rev-vdW-DF2 gives TiTeSe$_{2}$S$_{2}$ in P-1 (remark: doubtful: it includes the strain energy of another functional's geometry) a formation energy of -0.63 eV/atom.
r2SCAN-L predicts that vanadium digermanide in P6$_{2}$22 has a formation energy of -0.06 eV/atom.
HSE06 predicts that Zn$_{2}$Cu$_{3}$Ta in P4/mmm has a formation energy of -0.02 eV/atom.
r2SCAN+rVV10 gives Fe4Al3 in I4/mmm a formation energy of -0.19 eV/atom.